When the Bi_Sb defect in rhombohedral Ti6CSb in R-3, no. 148 (1 in 4) is calculated with DFT (PBEsol), the density of states N(E) averaged over approximately EF ± 0.4 eV is 0.861 states/eV per atom.